Simulation summary

[DD-RSH-CAM] cubic Sc₂O₃, rhenium dopant on a scandium site, Wyckoff 8a site, 6-fold coordinated by O, mean neighbour distance 2.12 Å: Re–O nearest-neighbour bond length for charge +1 = 2.03 angstrom, off-centre displacement of the Re atom at charge +1 = 0.00 angstrom, Re–O nearest-neighbour bond length for charge 0 = 2.11 angstrom, off-centre displacement of the Re atom at charge 0 = 0.00 angstrom, Re–O nearest-neighbour bond length for charge -1 = 2.17 angstrom, off-centre displacement of the Re atom at charge -1 = 0.02 angstrom
[DFT-r2SCAN] HfZrO4 [P-1], Re on Zr's site, an ordered alloy: Re–O nearest-neighbour bond length for charge -3 = 2.07 angstrom, off-centre displacement of the Re atom at charge -3 = 0.69 angstrom, Re–O nearest-neighbour bond length for charge -4 = 2.03 angstrom, off-centre displacement of the Re atom at charge -4 = 0.58 angstrom, Re–O nearest-neighbour bond length for charge -5 = 2.08 angstrom, off-centre displacement of the Re atom at charge -5 = 0.61 angstrom
[DFT-HSE06] zircon (ZrSiO₄), rhenium dopant on a silicon site: Re–O nearest-neighbour bond length for charge 0 = 1.86 angstrom, off-centre displacement of the Re atom at charge 0 = 0.00 angstrom, Re–O nearest-neighbour bond length for charge -1 = 1.89 angstrom, off-centre displacement of the Re atom at charge -1 = 0.00 angstrom, Re–O nearest-neighbour bond length for charge -3 = 1.84 angstrom, off-centre displacement of the Re atom at charge -3 = 0.65 angstrom